Calculated properties

HSE06 predicts that Si replacing N in w-aluminum nitride (charge +1, spin 1, about Cs symmetry, nucleus: Al with 4 N at 1.86 to 2.27 Å and 1 Si at 2.41 Å, 2.41 Å from the atom with the most spin) (remark: the isotropic part lacks core polarization) has a smallest-magnitude principal value of the ²⁷Al hyperfine tensor of 6.89 MHz, an aluminum-27 A-tensor principal value ranked second by magnitude of -14.3 MHz and a principal ²⁷Al hyperfine coupling of largest magnitude of -14.5 MHz.

HSE06 predicts that a defect pair of C replacing Al and interstitial O in alpha-aluminium oxide in R-3c (charge 0, spin 1/2, about C1 symmetry, nucleus: Al with 6 O at 1.80 to 2.02 Å, 1.86 Å from the atom with the most spin) (remark: this charge is never the stable one; the isotropic part lacks core polarization) has a smallest-magnitude principal value of the ²⁷Al hyperfine tensor of -9.61 MHz, an aluminum-27 A-tensor principal value ranked second by magnitude of -11.5 MHz and a principal ²⁷Al hyperfine coupling of largest magnitude of -12.4 MHz.

HSE06 predicts that Al on Hf's site next to a vacancy of O in monoclinic HfO2 in P21/c (charge 0, spin 1/2, on the O site with 3 Hf at a mean 2.08 Å, about C1 symmetry, nucleus: Al with 5 O at 1.84 to 2.05 Å, part of the defect, 4.31 Å from the atom with the most spin) (remark: the isotropic part lacks core polarization) has a smallest-magnitude principal value of the ²⁷Al hyperfine tensor of 33.4 MHz, an aluminum-27 A-tensor principal value ranked second by magnitude of 33.5 MHz and a principal ²⁷Al hyperfine coupling of largest magnitude of 41.2 MHz.